First-principles data

Formula & System & Functional & Result \\
\hline
gas-phase ligand-exchange TS for SiCl$_4$ + AlH(CH$_3$)$_2$ → SiHCl$_3$ + Al(CH$_3$)$_2$Cl & step 2 of 2 on the singlet surface & ωB97X-D3(BJ) & r(Si–Cl) of the scissile bond 2.36 angstrom; Mayer bond order of the Si–Cl bond broken in the reaction 0.63; r(Al–H) of the scissile bond 1.74 angstrom; Mayer bond order of the Al–H bond broken in the reaction 0.33; distance between the Si and H atoms that become bonded in the reaction 1.57 angstrom; Mayer bond order of the new Si–H bond made by the reaction 0.61 \\
second transition state in the aqueous cleavage of the Si-Cl bond of SiCl2(OH)-Cl by HF2⁻ & 3 further explicit waters, etchant at 1 mol/L, associative path; at this point: Si-Cl breaks & B3LYP-D4/C-PCM & distance between the central Si and the leaving Cl 2.645 angstrom; imaginary frequency magnitude 108 cm⁻¹ \\